Simulation summary

When the gas-phase reaction SiH3Cl + HF → SiH2FCl + H2 is calculated with transition-state theory on r2SCAN-D4//PBE0-D3(BJ) (remark: not checked against measurements; the barrier from the reactants' complex may be much higher), the log10 of the effective first-order rate constant in s⁻¹ for 100 Pa of coreactant at 200 °C is -7.5, the log10 of the effective first-order rate constant in s⁻¹ for 100 Pa of coreactant at 300 °C is -5.6 and the log10 of the effective first-order rate constant in s⁻¹ for 100 Pa of coreactant at 400 °C is -4.2.